Calculated properties

Formula, Symmetry, Case, Theory, Result
In3Al2N3As2, "R3m, rhombohedral", at 1.5 GPa, PET-OMat-S (machine-learned potential), frequency of the lowest Γ-point optical mode (negative values denote imaginary frequencies) 28.97 cm-1
CsSrH2F, "P4/mmm, tetragonal", at 1 GPa, PBEsol, frequency of the lowest Γ-point optical mode (negative values denote imaginary frequencies) 40.88 cm-1; mean electronic dielectric constant ε∞ 3.096; mean long-wavelength refractive index 1.760; refractive index difference ne − no -0.011
rutile stannic oxide, -, (100) in-plane biaxial strain of +1%, PET-OMAD-S+D3(BJ) (machine-learned potential), frequency of the lowest Γ-point optical mode (negative values denote imaginary frequencies) 141.1 cm-1
sodium hydrogen sulfide (NaHS), "I4/m, tetragonal", "+2.4% biaxial strain parallel to (001), zero out-of-plane strain", r2SCAN, frequency of the lowest Γ-point optical mode (negative values denote imaginary frequencies) 40.59 cm-1; mean electronic dielectric constant ε∞ 3.122; mean long-wavelength refractive index 1.767; refractive index difference ne − no -0.065
K2AgI2Br, "Immm, orthorhombic", -, r2SCAN, frequency of the lowest Γ-point optical mode (negative values denote imaginary frequencies) -52.26 cm-1; mean electronic dielectric constant ε∞ 3.309; mean long-wavelength refractive index 1.819
ScRh2NiB, "P4/mmm, tetragonal", (110) in-plane biaxial strain of +3%, r2SCAN, frequency of the lowest Γ-point optical mode (negative values denote imaginary frequencies) 84.54 cm-1
NaBaBiWO6, F-43m, -, MACE-MPA-0 (machine-learned potential), frequency of the lowest Γ-point optical mode (negative values denote imaginary frequencies) -128.7 cm-1
BeCu2SiTe4, "I-42m, tetragonal", -, r2SCAN, frequency of the lowest Γ-point optical mode (negative values denote imaginary frequencies) 69.18 cm-1